DFT results

Within r2SCAN meta-GGA, an O atom (bonded to 3 In and 1 Zn; 2.86 Å from the defect) at an O vacancy with one H 2.5 Å away (charge -1; as H on metal; the missing O was bonded to 2 In and 1 Ga; the metals nearest to the vacant site are In at 1.4 Å, Ga at 1.6 Å, In at 2.2 Å, In at 3.2 Å and In at 3.5 Å) in amorphous In-Ga-Zn oxide (In:Ga:Zn = 10:1:1) (remark: not checked against measurements; a learned potential made the glass; metals trap two of the electrons, and in HSE06 such forms are almost never as stable as charge +1; without the cell's charged background, about 0.2 eV higher per unit of positive charge; with the core hole its sign may differ) is found to have an initial-state ΔBE(O 1s) vs. the O mean in the defect-free film of 0.21 eV and an O 1s binding energy shift in the initial-state approximation, relative to the same atom without the defect of 0.18 eV. An O atom (bonded to 3 In and 1 Ga; to 2 In and 1 Ga without the defect; 2.53 Å from the defect) at interstitial H (charge -1; as H on metal; nearest metals Ga at 1.7 Å, In at 1.9 Å, In at 2.9 Å, In at 3.2 Å and Ga at 3.6 Å) in amorphous In-Ga mixed oxide with a molar In-to-Ga ratio of 2:1 was studied in r2SCAN meta-GGA (remark: not checked against measurements; a learned potential made the glass; usually not the lowest form at this charge; without the cell's charged background, about 0.2 eV higher per unit of positive charge; with the core hole its sign may differ), where its initial-state ΔBE(O 1s) vs. the O mean in the defect-free film equals -0.20 eV and its O 1s binding energy shift in the initial-state approximation, relative to the same atom without the defect equals -0.03 eV. An O atom (bonded to 3 Ga; to 2 Ga without the defect; 4.00 Å from the defect) at an O vacancy (charge +2; the missing O was bonded to 3 Ga; nearest metals Ga at 1.4 Å, Ga at 2.2 Å, Ga at 2.4 Å, Ga at 3.4 Å and Ga at 3.5 Å) in amorphous In-Ga oxide (In:Ga = 1:5) was studied in r2SCAN meta-GGA (remark: not checked against measurements; a learned potential made the glass; the structure isn't a minimum in HSE06; includes a lasting rearrangement of the glass; without the cell's charged background, about 0.2 eV higher per unit of positive charge; with the core hole its sign may differ), where its initial-state ΔBE(O 1s) vs. the O mean in the defect-free film equals -0.11 eV and its O 1s binding energy shift in the initial-state approximation, relative to the same atom without the defect equals 0.37 eV. Within r2SCAN meta-GGA, an O atom (bonded to 1 In and 2 Ga; 3.10 Å from the defect) at interstitial H (charge -1; as a hydroxyl; nearest metals Ga at 2.5 Å, In at 2.7 Å, Ga at 2.8 Å, Ga at 3.0 Å and In at 3.1 Å) in amorphous In-Ga mixed oxide with a molar In-to-Ga ratio of 1:2 (remark: not checked against measurements; a learned potential made the glass; metals trap two of the electrons, and in HSE06 such forms are almost never as stable as charge +1; without the cell's charged background, about 0.2 eV higher per unit of positive charge; with the core hole its sign may differ) is found to have an initial-state ΔBE(O 1s) vs. the O mean in the defect-free film of -0.01 eV and an O 1s binding energy shift in the initial-state approximation, relative to the same atom without the defect of -0.08 eV.